Computed values

amorphous ternary oxide containing indium and zinc in a mole ratio of 5 to 1, O atom (bonded to 4 In at 2.15 to 2.31 Å) (the higher in coupling of 2 such), defect-free quenched configuration #1; r2SCAN (remark: such values missed their lab check; a learned potential made the glass); C_Q(¹⁷O) 2.86 MHz; EFG asymmetry parameter η 0.23
low-density non-crystalline InGaZnO4 (mass density 5.24 g/cm³), O atom (bonded to 2 In and 1 Zn; 3.57 Å from the defect) at an O vacancy (charge 0; the missing O was bonded to 1 In, 1 Ga and 1 Zn; nearest metals In at 1.4 Å, Ga at 1.4 Å, Zn at 2.6 Å, Zn at 3.4 Å and Zn at 3.5 Å); LAK on r²SCAN geometries (remark: such values missed their lab check; a learned potential made the glass); C_Q(¹⁷O) 3.70 MHz
amorphous ternary oxide containing indium and zinc in a mole ratio of 1 to 1, O atom (bonded to 3 In; 3.15 Å from the defect) at an O vacancy holding two H (charge 0; as two H on metals; the missing O was bonded to 4 In; nearest metals In at 2.1 Å, In at 2.1 Å, In at 2.3 Å, In at 2.5 Å and In at 3.5 Å); HSE06 on r²SCAN geometries (remark: such values missed their lab check; a learned potential made the glass; includes a lasting rearrangement of the glass); C_Q(¹⁷O) 3.32 MHz
amorphous In-Ga-Zn-O (In:Ga:Zn = 5:1:6), O atom (bonded to 2 In and 2 Zn; 3.06 Å from the defect) at an O vacancy (charge 0; the missing O was bonded to 1 In, 1 Ga and 1 Zn; nearest metals Zn at 1.5 Å, Ga at 1.7 Å, In at 2.7 Å, Zn at 3.2 Å and Zn at 3.4 Å); HSE06 on r²SCAN geometries (remark: such values missed their lab check; a learned potential made the glass; it may ionize in a larger cell); C_Q(¹⁷O) 2.72 MHz
amorphous Ga-Zn oxide (Ga:Zn = 2:1), O atom (bonded to 3 Ga and 1 Zn; to 2 Ga and 1 Zn without the defect; 3.02 Å from the defect) at an O vacancy holding one H (charge -1; as H on metal; the missing O was bonded to 3 Ga; nearest metals Ga at 1.4 Å, Ga at 1.6 Å, Ga at 2.2 Å, Ga at 3.4 Å and Zn at 3.4 Å); LAK on r²SCAN geometries (remark: such values missed their lab check; a learned potential made the glass; metals trap two of the electrons, and in HSE06 such forms are almost never as stable as charge +1; the sign means little, as η is near 1); C_Q(¹⁷O) -2.97 MHz
amorphous ternary oxide containing indium and gallium in a mole ratio of 2 to 1, O atom (bonded to 4 In; 2.98 Å from the defect) at interstitial H (charge -1; as H on metal; nearest metals In at 1.9 Å, In at 2.0 Å, In at 2.4 Å, Ga at 2.7 Å and Ga at 3.2 Å); r2SCAN (remark: such values missed their lab check; a learned potential made the glass; usually not the lowest form at this charge); C_Q(¹⁷O) 2.95 MHz; EFG asymmetry parameter η 0.44
amorphous In-Ga-Zn-O (In:Ga:Zn = 1:4:1), O atom (bonded to 2 Ga and 1 Zn at 1.82 to 1.94 Å), defect-free quenched configuration #1; r2SCAN (remark: such values missed their lab check; a learned potential made the glass); C_Q(¹⁷O) 5.69 MHz; EFG asymmetry parameter η 0.34
amorphous ternary oxide containing indium and gallium in a mole ratio of 1 to 1, O atom (bonded to 4 In; 2.76 Å from the defect) at an O vacancy (charge +2; the missing O was bonded to 3 In; nearest metals In at 1.9 Å, In at 2.3 Å, In at 2.4 Å, In at 3.1 Å and Ga at 3.2 Å); r2SCAN (remark: such values missed their lab check; a learned potential made the glass); C_Q(¹⁷O) 1.69 MHz; EFG asymmetry parameter η 0.75
amorphous In-Ga-Zn-O (In:Ga:Zn = 3:1:2), O atom (bonded to 4 In; 3.05 Å from the defect) at an O vacancy holding one H (charge -1; as H on metal; the missing O was bonded to 2 In, 1 Ga and 1 Zn; nearest metals Zn at 1.9 Å, Ga at 2.0 Å, In at 2.1 Å, In at 2.4 Å and Ga at 3.4 Å); HSE06 on r²SCAN geometries (remark: such values missed their lab check; a learned potential made the glass; it may ionize in a larger cell; metals trap two of the electrons, and in HSE06 such forms are almost never as stable as charge +1; the sign means little, as η is near 1); C_Q(¹⁷O) 2.13 MHz
amorphous Ga-Zn oxide (Ga:Zn = 1:2), O atom (bonded to 1 Ga and 3 Zn; 3.99 Å from the defect) at interstitial H (charge -1; as H on metal; nearest metals Zn at 1.6 Å, Zn at 1.7 Å, Zn at 2.9 Å, Ga at 3.0 Å and Zn at 3.2 Å); LAK on r²SCAN geometries (remark: such values missed their lab check; a learned potential made the glass; usually not the lowest form at this charge); C_Q(¹⁷O) 2.97 MHz
amorphous In-Ga-Zn-O (In:Ga:Zn = 10:1:1), O atom (bonded to 3 In and 1 Zn at 1.96 to 2.25 Å), defect-free quenched configuration #2; LAK on r²SCAN geometries (remark: such values missed their lab check; a learned potential made the glass); C_Q(¹⁷O) 2.29 MHz
amorphous In-Ga-Zn-O (In:Ga:Zn = 4:2:3), O atom (bonded to 3 In and 1 Zn; 2.92 Å from the defect) at interstitial H (charge -1; as a hydroxyl; nearest metals In at 2.3 Å, In at 2.5 Å, Zn at 2.5 Å, In at 2.6 Å and In at 2.8 Å); r2SCAN (remark: such values missed their lab check; a learned potential made the glass; metals trap two of the electrons, and in HSE06 such forms are almost never as stable as charge +1); C_Q(¹⁷O) 1.86 MHz; EFG asymmetry parameter η 0.87
amorphous ternary oxide containing indium and zinc in a mole ratio of 1 to 3, O atom (bonded to 4 Zn; 3.00 Å from the defect) at interstitial H (charge -1; as H on metal; nearest metals Zn at 1.7 Å, Zn at 1.7 Å, Zn at 2.6 Å, In at 3.0 Å and Zn at 3.1 Å); r2SCAN (remark: such values missed their lab check; a learned potential made the glass; usually not the lowest form at this charge; includes a lasting rearrangement of the glass); C_Q(¹⁷O) 2.35 MHz; EFG asymmetry parameter η 0.66
amorphous In-Ga-Zn-O (In:Ga:Zn = 2:3:1), O atom (bonded to 2 In, 1 Ga and 1 Zn at 1.83 to 2.46 Å), defect-free quenched configuration #1; LAK on r²SCAN geometries (remark: such values missed their lab check; a learned potential made the glass; the sign means little, as η is near 1); C_Q(¹⁷O) 3.10 MHz
amorphous ternary oxide containing gallium and zinc in a mole ratio of 5 to 1, O atom (bonded to 3 Ga and 1 Zn; to 2 Ga and 1 Zn without the defect; 2.98 Å from the defect) at interstitial H (charge -1; as a hydroxyl; nearest metals Ga at 2.3 Å, Zn at 2.4 Å, Ga at 2.5 Å, Ga at 2.6 Å and Ga at 2.7 Å); HSE06 on r²SCAN geometries (remark: such values missed their lab check; a learned potential made the glass; metals trap two of the electrons, and in HSE06 such forms are almost never as stable as charge +1; includes a lasting rearrangement of the glass; the sign means little, as η is near 1); C_Q(¹⁷O) -1.51 MHz
amorphous In-Ga-Zn-O (In:Ga:Zn = 1:1:2), O atom (bonded to 1 In, 1 Ga and 1 Zn at 1.88 to 2.15 Å), defect-free quenched configuration #3; HSE06 on r²SCAN geometries (remark: such values missed their lab check; a learned potential made the glass); C_Q(¹⁷O) 4.07 MHz
amorphous In-Ga-Zn oxide (In:Ga:Zn = 1:1:4), O atom (bonded to 4 Zn; 3.13 Å from the defect) at an O vacancy (charge +2; the missing O was bonded to 1 In, 1 Ga and 2 Zn; nearest metals Ga at 2.0 Å, Zn at 2.1 Å, Zn at 2.6 Å, In at 2.7 Å and Zn at 3.2 Å); HSE06 on r²SCAN geometries (remark: such values missed their lab check; a learned potential made the glass; includes a lasting rearrangement of the glass); C_Q(¹⁷O) -2.41 MHz
amorphous In-Ga-Zn-O (In:Ga:Zn = 3:2:1), O atom (bonded to 1 In, 1 Ga and 2 Zn at 1.85 to 2.39 Å), defect-free quenched configuration #1; r2SCAN (remark: such values missed their lab check; a learned potential made the glass); C_Q(¹⁷O) -2.58 MHz; EFG asymmetry parameter η 0.42
amorphous In-Ga-Zn oxide (In:Ga:Zn = 2:1:3), O atom (bonded to 1 In, 1 Ga and 1 Zn; 3.29 Å from the defect) at an O vacancy holding one H (charge -1; as H on metal; the missing O was bonded to 2 In, 1 Ga and 1 Zn; nearest metals In at 2.1 Å, Zn at 2.1 Å, Ga at 2.1 Å, In at 2.2 Å and Zn at 3.3 Å); r2SCAN (remark: such values missed their lab check; a learned potential made the glass; metals trap two of the electrons, and in HSE06 such forms are almost never as stable as charge +1; includes a lasting rearrangement of the glass); C_Q(¹⁷O) 5.09 MHz; EFG asymmetry parameter η 0.86
amorphous In-Ga-Zn-O (In:Ga:Zn = 1:3:2), O atom (bonded to 2 Ga and 2 Zn; 3.96 Å from the defect) at an O vacancy (charge 0; the missing O was bonded to 1 In, 1 Ga and 2 Zn; nearest metals Ga at 1.5 Å, Zn at 1.5 Å, Zn at 2.3 Å, In at 2.7 Å and Ga at 3.4 Å); r2SCAN (remark: such values missed their lab check; a learned potential made the glass); C_Q(¹⁷O) 1.35 MHz; EFG asymmetry parameter η 0.82
amorphous form of Ga2O3, O atom (bonded to 3 Ga; 3.52 Å from the defect) at interstitial H (charge -1; as H on metal; nearest metals Ga at 1.5 Å, Ga at 2.7 Å, Ga at 2.9 Å, Ga at 3.1 Å and Ga at 3.4 Å); HSE06 on r²SCAN geometries (remark: such values missed their lab check; a learned potential made the glass; usually not the lowest form at this charge); C_Q(¹⁷O) 5.22 MHz
amorphous In-Ga-Zn-O (In:Ga:Zn = 4:1:1), O atom (bonded to 4 In; 2.59 Å from the defect) at an O vacancy holding two H (charge 0; as two H on metals; the missing O was bonded to 3 In and 1 Ga; nearest metals In at 2.2 Å, In at 2.2 Å, In at 2.2 Å, Ga at 2.3 Å and In at 3.1 Å); LAK on r²SCAN geometries (remark: such values missed their lab check; a learned potential made the glass); C_Q(¹⁷O) 2.79 MHz
amorphous In-Ga-Zn-O (In:Ga:Zn = 5:1:3), O atom (bonded to 3 In and 1 Zn; 3.73 Å from the defect) at interstitial H (charge -1; as H on metal; nearest metals Zn at 1.7 Å, In at 1.7 Å, Zn at 2.5 Å, In at 3.1 Å and In at 3.3 Å); LAK on r²SCAN geometries (remark: such values missed their lab check; a learned potential made the glass; usually not the lowest form at this charge); C_Q(¹⁷O) 2.93 MHz
amorphous In-Ga-Zn oxide (In:Ga:Zn = 2:1:2), O atom (bonded to 2 In and 2 Zn at 1.91 to 2.24 Å), defect-free, quenched sample 2; r²SCAN with semicore states (remark: such values missed their lab check; a learned potential made the glass); C_Q(¹⁷O) -2.72 MHz
amorphous ternary oxide containing indium and gallium in a mole ratio of 3 to 1, O atom (bonded to 3 In; 3.60 Å from the defect) at an O vacancy (charge +2; the missing O was bonded to 4 In; nearest metals In at 2.3 Å, In at 2.3 Å, In at 2.5 Å, In at 3.0 Å and In at 3.2 Å); LAK on r²SCAN geometries (remark: such values missed their lab check; a learned potential made the glass; includes a lasting rearrangement of the glass); C_Q(¹⁷O) 4.36 MHz
amorphous ternary oxide containing indium and zinc in a mole ratio of 1 to 5, O atom (bonded to 4 Zn; to 5 Zn without the defect; 2.98 Å from the defect) at an O vacancy (charge 0; the missing O was bonded to 4 Zn; nearest metals Zn at 1.4 Å, Zn at 1.7 Å, Zn at 2.1 Å, Zn at 2.5 Å and Zn at 3.6 Å); LAK on r²SCAN geometries (remark: such values missed their lab check; a learned potential made the glass); C_Q(¹⁷O) -2.85 MHz
amorphous ternary oxide containing gallium and zinc in a mole ratio of 1 to 1, O atom (bonded to 2 Ga and 1 Zn at 1.81 to 1.91 Å), defect-free quenched configuration #1; r2SCAN (remark: such values missed their lab check; a learned potential made the glass); C_Q(¹⁷O) 5.68 MHz; EFG asymmetry parameter η 0.45
amorphous ternary oxide containing indium and gallium in a mole ratio of 1 to 2, O atom (bonded to 2 In and 1 Ga; 2.65 Å from the defect) at an O vacancy holding one H (charge -1; as H on metal; the missing O was bonded to 4 In; nearest metals In at 2.0 Å, In at 2.1 Å, In at 2.2 Å, In at 2.8 Å and Ga at 3.3 Å); LAK on r²SCAN geometries (remark: such values missed their lab check; a learned potential made the glass; metals trap two of the electrons, and in HSE06 such forms are almost never as stable as charge +1); C_Q(¹⁷O) 4.51 MHz
amorphous In-Ga-Zn oxide (In:Ga:Zn = 2:1:1), O atom (bonded to 2 In and 1 Ga; 3.30 Å from the defect) at an O vacancy (charge 0; the missing O was bonded to 4 In; nearest metals In at 1.7 Å, In at 1.9 Å, In at 2.4 Å, In at 2.7 Å and In at 3.6 Å); LAK on r²SCAN geometries (remark: such values missed their lab check; a learned potential made the glass); C_Q(¹⁷O) 5.34 MHz
amorphous In-Ga-Zn-O (In:Ga:Zn = 3:1:1), O atom (bonded to 3 In; 3.45 Å from the defect) at an O vacancy (charge +2; the missing O was bonded to 4 In; nearest metals In at 2.3 Å, In at 2.4 Å, In at 2.5 Å, In at 2.6 Å and In at 3.6 Å); HSE06 on r²SCAN geometries (remark: such values missed their lab check; a learned potential made the glass); C_Q(¹⁷O) 4.70 MHz
amorphous ternary oxide containing indium and gallium in a mole ratio of 1 to 5, O atom (bonded to 1 In and 2 Ga at 1.82 to 2.22 Å), defect-free quenched configuration #2; r²SCAN with semicore states (remark: such values missed their lab check; a learned potential made the glass); C_Q(¹⁷O) 5.18 MHz